DFT results

At the r2SCAN meta-GGA level, As_i in ordered Hf0.5Zr0.5O2 (space group Cmmm) shows a Bader charge on As for defect charge state q = +5 of 2.81 e, a Bader charge on As for defect charge state q = -1 of -0.31 e, a Bader charge on As for defect charge state q = -3 of -1.34 e, a Bader charge on As for defect charge state q = -4 of -1.42 e and a Bader charge on As for defect charge state q = -5 of -1.49 e.

At the PBEsol on r2SCAN+rVV10 geometries level, a short-circuited Ru(0001)/Hf0.5Zr0.5O2(111)/Ru(0001) capacitor with a polar Pca2_1 film (6 cation planes thick, ordered alloy, hcp Ru strained to fit the film, abrupt single-domain model, polarization counted from cubic fluorite, with 1/2 O added and 1/2 H added for each outermost cation at its top interface, at the bottom electrode) (remark: the same calculation in r2SCAN+rVV10 missed its lab check; includes any change in the interface's bonding) shows an n-type SBH difference between polarization states (away from minus toward the electrode) of -0.09 eV.

According to r2SCAN+rVV10//rev-vdW-DF2, the reaction cyclo[C(CH(CH3)2)CHCH2C(CH3)CHCH]* → cymene* + H* on Ru(0001) (cymene: p-cymene) (remark: not checked against measurements) has an energy change of the surface reaction, each species adsorbed on its own of -0.78 eV.

According to r2SCAN meta-GGA, interstitial B in HfO2 (space group P42/nmc) (remark: this charge state isn't settled) has a nearest-neighbor B-O distance (charge state +3) of 1.48 Å and a nearest-neighbor B-O distance (charge state -3) of 1.46 Å.

At the r2SCAN meta-GGA level, an O atom (bonded to 2 In, 1 Ga and 1 Zn; 2.52 Å from the defect) at an O vacancy holding one H (charge +1; as H on metal; the missing O was bonded to 1 In, 1 Ga and 2 Zn; nearest metals Zn at 2.0 Å, Zn at 2.0 Å, Ga at 2.2 Å, In at 2.9 Å and Zn at 3.1 Å) in amorphous 2:1:2 indium-gallium-zinc oxide (remark: such values missed their lab check; a learned potential made the glass; includes a lasting rearrangement of the glass) shows a ¹⁷O quadrupole coupling constant (C_Q) of 2.86 MHz and an EFG tensor asymmetry of 0.85.

At the r2SCAN meta-GGA level, an O atom (bonded to 2 Ga and 1 Zn; 2.63 Å from the defect) at interstitial H (charge -1; as a hydroxyl; nearest metals Ga at 2.4 Å, Ga at 2.6 Å, Ga at 2.6 Å, Ga at 2.8 Å and Zn at 2.8 Å) in amorphous Ga-Zn oxide (Ga:Zn = 5:1) (remark: not checked against measurements; a learned potential made the glass; it may ionize in a larger cell; metals trap two of the electrons, and in HSE06 such forms are almost never as stable as charge +1; includes a lasting rearrangement of the glass; without the cell's charged background, about 0.2 eV higher per unit of positive charge; with the core hole its sign may differ) shows an initial-state O 1s binding energy relative to the average for oxygen in the defect-free film of -0.02 eV and a change in the atom's initial-state O 1s binding energy on introducing the defect of 0.11 eV.

At the DD-r2SCAN level, a H_i-v_O pair in bixbyite In2O3 (space group Ia-3) (net spin moment: 1 μB for charge +2, 0 μB for charge +1, metastable defect configuration for charge +2) (remark: one charge is never the lowest (negative U); the pair isn't bound at some charges; one vibration describes it poorly; from an extrapolated curve; such values missed their lab check) shows a Huang–Rhys factor in charge state +2, starting from the geometry of charge state +1 of 25 and a Huang–Rhys factor in charge state +1, starting from the geometry of charge state +2 of 32.

According to r2SCAN+rVV10, the reaction H* + H* → H2(g) (recombinative desorption) at the two atoms of one dimer (Si-H and Si-H) on H/Si(001)-(2×1) with ε∥ = −1.5% (surface supercell of 2.29 nm²) has a ΔZPE‡ of -0.10 eV and a difference in zero-point energy between the separated products and the reactant state (products minus reactant) of -0.16 eV.

At the PBE0-D3(BJ) on r2SCAN+rVV10 geometries level, the reaction Al-O + H2O → Al-OH + H-O of one molecule with one Al-O bond in Al3O3N in the amorphous state (attack at Al bearing 3 O and 1 N, one 1.84 Å bond chosen as representative, leaving O attached to 3 Al with its other bonds 112° and 141° from it) (remark: a learned potential made the glass) shows a calculated Γ-point band gap of the cell before the molecule is introduced of 5.61 eV.

At the r2SCAN meta-GGA level, antipolar orthorhombic (Pbca) Hf0.5Zr0.5O2 with La on 6.25% of the cation sites and compensating vacancies on 1.56% of the O sites (clamped to the polar phase's (001) plane at 0% biaxial strain, in its own lowest orientation, one quasi-random Hf15Zr15La2O63 cell) (remark: not checked against measurements) shows an energy difference from the polar Pca2_1 film, E − E_film(Pca2_1) of -4.7 meV per formula unit.

At the HSE06 hybrid DFT level, v_In in In1 P1 (0 charge state, S = 1/2, symmetry close to Cs) (remark: a lower, rearranged state exists; the state is in doubt) shows a net unpaired spin on all indium atoms combined of 0.64 electrons and a net unpaired spin on all phosphorus atoms combined of 0.36 electrons.

According to r2SCAN+rVV10, the band of the antisymmetric Si-N stretch of N bonded to two C and Si (one mode per cell) at the reacting site after the step N-H* + SiMe2(NMe2)2 → N-SiMe(NMe2)2* + CH4 on β-Si3N4(0001) with NH2 and NH coverages of 6.0 and 6.0 nm⁻² (simulation cell of 1.5 nm²) (remark: not checked against measurements; the product may have lower forms) has an infrared band strength per cell for out-of-plane polarisation of 0.4 km/mol.